Simulation summary

A (1 0 0)-oriented surface of spinel Sn3N4 (top layer half a plane of Sn, then 2 N) was studied in DFT-r2SCAN, where its surface energy equals 1.86 J m-2.
A F substitutional on O in Bi3InO6 (space group R-3) (site 18f at 0.06 0.2 0.39) was studied in DFT-HSE06, where its (1+/1-) defect level above the top of the valence band equals 2.71 eV and its (1+/1-) defect level below the bottom of the conduction band equals 0.67 eV.
A (1 0 0)-oriented surface of CaLaFe2O6 (space group Pmn21) (top layer CaLaO2, then 2 O, from the bulk band edges) was studied in DFT-HSE06, where its ionization energy equals 4.24 eV.
A Ca-site vacancy in cubic antiperovskite Ca3GeO (space group Pm-3m) (in the growth that favours it most) was studied in r²SCAN with HSE06 band edges, where its E_form (EF at midgap) equals 0.16 eV.
Within DFT-HSE06, a F substitutional on S neighboring a Se substitutional on S in 2H-MoS2 is found to have a total magnetization for charge state q = +1 of 0 μ_B.
O on Se's site in Na3SiSe4 (space group P21/c) (site 4e at 0.34 0.23 0.44, in the growth that favours it most) was studied in r²SCAN+rVV10 with HSE06 band edges (remark: further charges may be stable), where its E_form (EF at midgap) equals 1.39 eV.
A (1 0 -1)-oriented surface of Ba2TiS4 (space group P21/m) (top layer Ba, then S) was studied in r²SCAN+rVV10, where its surface energy equals 0.41 J m-2.
A (0 1 0)-oriented surface of CaLa2PtO6 (space group P21/c) (top layer O, then O and La, from the bulk band edges) was studied in DFT-HSE06, where its conduction band minimum below the vacuum level equals 1.72 eV.